Computed values

Within r2SCAN + T-matrix and Boltzmann transport, K on C's site in C (Fd-3m) (charge +1, 2 unpaired electrons, no free-carrier scattering, 1e20 defects/cm³) (remark: this method missed its lab check on dopants that give free carriers; leaves out scattering by the defect's spin or reorientation) is found to have a lattice thermal conductivity κL at 200 K of 1020 W m-1 K-1, a lattice thermal conductivity κL at 400 K of 451 W m-1 K-1 and a lattice thermal conductivity κL at 600 K of 380 W m-1 K-1.
Within r2SCAN + T-matrix and Boltzmann transport, substitutional tellurium on the carbon site in 4H-silicon carbide (1×10²⁰ cm⁻³ neutral defects on carbon k sites in 4H, averaged over crystal directions) (remark: this method missed its lab check) is found to have a lattice thermal conductivity κL at 200 K of 200 W m-1 K-1, a lattice thermal conductivity κL at 400 K of 107 W m-1 K-1 and a lattice thermal conductivity κL at 600 K of 77.5 W m-1 K-1.
Within HSE06 (partly with r2SCAN force constants) + T-matrix and Boltzmann transport, copper in an interstitial position in zincblende gallium(III) phosphide (F-43m) (1E20 defects/cc, defect charge +1, free-carrier scattering off) (remark: the same calculation in r2SCAN missed its lab check on dopants that give free carriers; the defect's scattering is probably a little low; may not be converged in the phonon mesh) is found to have a lattice thermal conductivity κL at 200 K of 56.0 W m-1 K-1, a lattice thermal conductivity κL at 400 K of 30.3 W m-1 K-1 and a lattice thermal conductivity κL at 600 K of 21.6 W m-1 K-1.
Within PBEsol (partly with r2SCAN force constants) + T-matrix and Boltzmann transport, substitutional chlorine on the oxygen site in alpha-aluminum oxide (R-3c) (charge state +1, free-carrier scattering neglected, defect concentration 1 × 10²⁰ cm⁻³, directionally averaged) (remark: the same calculation in r2SCAN missed its lab check on dopants that give free carriers; the defect's scattering is probably a little low) is found to have a lattice thermal conductivity κL at 200 K of 55.3 W m-1 K-1, a lattice thermal conductivity κL at 400 K of 22.5 W m-1 K-1 and a lattice thermal conductivity κL at 600 K of 14.8 W m-1 K-1.
Within PBEsol (partly with r2SCAN force constants) + T-matrix and Boltzmann transport, substitutional nickel on the indium site in bixbyite indium(III) oxide (Ia-3) (In position of site symmetry S6, defect charge +1, defect density 1E20/cm³, electron-phonon scattering not included) (remark: the same calculation in r2SCAN missed its lab check on dopants that give free carriers; the defect's scattering is probably a little low; the change in the bonds probably reaches beyond the atoms calculated) is found to have a lattice thermal conductivity κL at 200 K of 19.5 W m-1 K-1, a lattice thermal conductivity κL at 400 K of 8.71 W m-1 K-1 and a lattice thermal conductivity κL at 600 K of 5.87 W m-1 K-1.
Interstitial H in wurtzite ZnO (P63mc) (charge +1, no free-carrier scattering, 1e20 defects/cm³, averaged over directions) was studied in r2SCAN + T-matrix and Boltzmann transport (remark: this method missed its lab check on dopants that give free carriers; the defect's scattering is probably a little low; rough, as an atom is too loosely held to be harmonic), where its lattice thermal conductivity κL at 200 K equals 40.4 W m-1 K-1, its lattice thermal conductivity κL at 400 K equals 21.7 W m-1 K-1 and its lattice thermal conductivity κL at 600 K equals 14.6 W m-1 K-1.
Phosphorus in an interstitial position in germanium-I (1E20 defects/cc, defect charge +1, free-carrier scattering off) was studied in HSE06 (partly with r2SCAN force constants) + T-matrix and Boltzmann transport (remark: the same calculation in r2SCAN missed its lab check on dopants that give free carriers; from a small supercell, whose images affect the defect strongly), where its lattice thermal conductivity κL at 200 K equals 29.2 W m-1 K-1, its lattice thermal conductivity κL at 400 K equals 19.4 W m-1 K-1 and its lattice thermal conductivity κL at 600 K equals 14.8 W m-1 K-1.
Substitutional manganese on the indium site in zincblende indium(III) phosphide (F-43m) (defect charge -1, spin moment 5 μB, concentration 1·10²⁰ cm⁻³, neglecting scattering by free electrons and holes) was studied in r2SCAN + T-matrix and Boltzmann transport (remark: this method missed its lab check on dopants that give free carriers; the defect's scattering is probably a little low; leaves out scattering by the defect's spin or reorientation; the change in the bonds probably reaches beyond the atoms calculated), where its lattice thermal conductivity κL at 200 K equals 52.0 W m-1 K-1, its lattice thermal conductivity κL at 400 K equals 27.8 W m-1 K-1 and its lattice thermal conductivity κL at 600 K equals 18.0 W m-1 K-1.
Substitutional lithium on the gallium site in wurtzite gallium(III) nitride (P63mc) (charge state -2, free-carrier scattering neglected, defect concentration 1 × 10²⁰ cm⁻³, directionally averaged) was studied in HSE06 (partly with r2SCAN force constants) + T-matrix and Boltzmann transport (remark: the same calculation in r2SCAN missed its lab check on dopants that give free carriers; the defect's scattering is probably a little low), where its lattice thermal conductivity κL at 200 K equals 204 W m-1 K-1, its lattice thermal conductivity κL at 400 K equals 103 W m-1 K-1 and its lattice thermal conductivity κL at 600 K equals 71.3 W m-1 K-1.
Arsenic in an interstitial position in periclase (magnesia) (1E20 defects/cc, defect charge +3, free-carrier scattering off) was studied in PBEsol (partly with r2SCAN force constants) + T-matrix and Boltzmann transport (remark: the same calculation in r2SCAN missed its lab check on dopants that give free carriers; the defect's scattering is probably a little low), where its lattice thermal conductivity κL at 200 K equals 37.6 W m-1 K-1, its lattice thermal conductivity κL at 400 K equals 23.5 W m-1 K-1 and its lattice thermal conductivity κL at 600 K equals 17.0 W m-1 K-1.
Within PBEsol (partly with r2SCAN force constants) + T-matrix and Boltzmann transport, substitutional chromium on the germanium site in zincblende GeSi (ordered structure, neutral charge state, 2 unpaired electrons, defect concentration 1×10²⁰ cm⁻³) (remark: the same calculation in r2SCAN missed its lab check; leaves out scattering by the defect's spin or reorientation; from a small supercell, whose images affect the defect strongly; the real, disordered material conducts heat much less well) is found to have a lattice thermal conductivity κL at 200 K of 66.8 W m-1 K-1, a lattice thermal conductivity κL at 400 K of 38.4 W m-1 K-1 and a lattice thermal conductivity κL at 600 K of 28.1 W m-1 K-1.
Within r2SCAN + T-matrix and Boltzmann transport, substitutional antimony on the gallium site in beta-gallium(III) oxide (C2/m) (octahedrally coordinated Ga site, q = +2, defect density 1e20 cm⁻³, without phonon-carrier scattering, orientation-averaged) (remark: this method missed its lab check on dopants that give free carriers; the defect's scattering is probably a little low) is found to have a lattice thermal conductivity κL at 200 K of 27.1 W m-1 K-1, a lattice thermal conductivity κL at 400 K of 12.5 W m-1 K-1 and a lattice thermal conductivity κL at 600 K of 8.21 W m-1 K-1.
Within HSE06 (partly with r2SCAN force constants) + T-matrix and Boltzmann transport, substitutional oxygen on the phosphorus site in c-boron phosphide (1E20 defects/cc, defect charge +1, free-carrier scattering off) (remark: the same calculation in r2SCAN missed its lab check on dopants that give free carriers) is found to have a lattice thermal conductivity κL at 200 K of 362 W m-1 K-1, a lattice thermal conductivity κL at 400 K of 174 W m-1 K-1 and a lattice thermal conductivity κL at 600 K of 124 W m-1 K-1.
Within r2SCAN + T-matrix and Boltzmann transport, Fe on In's site in ZnInGaO4 (R3m) (ordered model, neutral, 5 unpaired electrons, 1e20 defects/cm³, averaged over directions) (remark: this method missed its lab check; leaves out scattering by the defect's spin or reorientation; the real, disordered material conducts heat much less well) is found to have a lattice thermal conductivity κL at 200 K of 40.1 W m-1 K-1, a lattice thermal conductivity κL at 400 K of 16.6 W m-1 K-1 and a lattice thermal conductivity κL at 600 K of 10.5 W m-1 K-1.
Substitutional tin on the germanium site in rutile germania (P42/mnm) (charge state 0, defect concentration 1×10²⁰ cm⁻³, orientational average) was studied in PBEsol (partly with r2SCAN force constants) + T-matrix and Boltzmann transport (remark: the same calculation in r2SCAN missed its lab check), where its lattice thermal conductivity κL at 200 K equals 63.3 W m-1 K-1, its lattice thermal conductivity κL at 400 K equals 28.3 W m-1 K-1 and its lattice thermal conductivity κL at 600 K equals 18.3 W m-1 K-1.
Interstitial Cu in zinc-blende GaAs (F-43m) (charge +1, no free-carrier scattering, 1e20 defects/cm³) was studied in r2SCAN + T-matrix and Boltzmann transport (remark: this method missed its lab check on dopants that give free carriers; the defect's scattering is probably a little low; rough, as an atom is too loosely held to be harmonic), where its lattice thermal conductivity κL at 200 K equals 37.8 W m-1 K-1, its lattice thermal conductivity κL at 400 K equals 21.2 W m-1 K-1 and its lattice thermal conductivity κL at 600 K equals 14.6 W m-1 K-1.
Within r2SCAN + T-matrix and Boltzmann transport, substitutional arsenic on the oxygen site in monoclinic hafnia (P21/c) (3-fold O site, q = -1, As relaxed off-site, 1e20 cm⁻³ defects, no phonon-carrier scattering, isotropic average) (remark: this method missed its lab check on dopants that give free carriers; the defect's scattering is probably a little low; the host's anharmonic force constants fit less well than usual) is found to have a lattice thermal conductivity κL at 200 K of 13.1 W m-1 K-1, a lattice thermal conductivity κL at 400 K of 7.45 W m-1 K-1 and a lattice thermal conductivity κL at 600 K of 5.39 W m-1 K-1.
Within r2SCAN + T-matrix and Boltzmann transport, substitutional tin on the aluminum site in wurtzite aluminum nitride (P63mc) (charge state -1, free-carrier scattering neglected, defect concentration 1 × 10²⁰ cm⁻³, directionally averaged) (remark: this method missed its lab check on dopants that give free carriers; the defect's scattering is probably a little low) is found to have a lattice thermal conductivity κL at 200 K of 118 W m-1 K-1, a lattice thermal conductivity κL at 400 K of 80.5 W m-1 K-1 and a lattice thermal conductivity κL at 600 K of 62.1 W m-1 K-1.
Within HSE06 (partly with r2SCAN force constants) + T-matrix and Boltzmann transport, a substitutional tantalum atom in diamond cubic silicon (Fd-3m) (off-centre Ta configuration, q = +1, n_def = 1 × 10^20 cm^-3, phonon–electron scattering omitted) (remark: the same calculation in r2SCAN missed its lab check on dopants that give free carriers; from a small supercell, whose images affect the defect strongly) is found to have a lattice thermal conductivity κL at 200 K of 64.3 W m-1 K-1, a lattice thermal conductivity κL at 400 K of 40.4 W m-1 K-1 and a lattice thermal conductivity κL at 600 K of 30.9 W m-1 K-1.
Within r2SCAN + T-matrix and Boltzmann transport, substitutional arsenic on the nitrogen site in β-silicon nitride (P63/m) (N Wyckoff site 6h, +2 charge state, As displaced into an interstitial-vacancy-like configuration, defect density 1 × 10²⁰ cm⁻³, phonon-carrier scattering neglected, orientational average) (remark: this method missed its lab check on dopants that give free carriers; the defect's scattering is probably a little low; this method makes the pure crystal's conductivity far too high) is found to have a lattice thermal conductivity κL at 200 K of 73.4 W m-1 K-1, a lattice thermal conductivity κL at 400 K of 45.8 W m-1 K-1 and a lattice thermal conductivity κL at 600 K of 35.1 W m-1 K-1.